Zn6Mg6Ca (Immm) / r2SCAN meta-GGA / lightness in the CIE L*a*b* color space: 91 / color coordinate a*: 0.00 / CIELAB b*: 0.00 / chroma in the CIE L*a*b* colour space: 0.00
Pd3RhMn4 (Pmmm) / r2SCAN meta-GGA / electron occupation of the 3d subshell per manganese atom: 5.4 / occupied Mn 3d band center relative to the Fermi level: -3.20 eV / electron occupation of the 4d subshell per rhodium atom: 8.5 / occupied Rh 4d band center relative to the Fermi level: -2.21 eV / electron occupation of the 4d subshell per palladium atom: 9.4 / occupied Pd 4d band center relative to the Fermi level: -3.23 eV
Ru2CuCsO8 (R-3) / r2SCAN+U / average QTAIM atomic volume of Cs: 36.5 Å^3 / average QTAIM atomic volume of Cu: 8.9 Å^3 / average QTAIM atomic volume of Ru: 12.2 Å^3 / average QTAIM atomic volume of O: 16.1 Å^3
PaMg2K3Se6 (C2/m) / r2SCAN+rVV10 / average QTAIM atomic volume of K: 21.0 Å^3 / average QTAIM atomic volume of Mg: 6.4 Å^3 / average QTAIM atomic volume of Pa: 19.8 Å^3 / average QTAIM atomic volume of Se: 37.7 Å^3